Simulation summary

* C4HfTa2U (space group P6_3/mmc): DFT-PBE maximum on-site magnetic moment 0.56 μB, μ_0M 0.09 T, absolute spin polarisation at the Fermi level 37 %, lowest energy among non-FM spin configurations, referenced to FM 3 meV per magnetic atom
* CoO6P2 (space group I4_122): DFT-PBE maximum on-site magnetic moment 2.44 μB, μ_0M 0.00 T, lowest energy among non-FM spin configurations, referenced to FM -2.7 meV per magnetic atom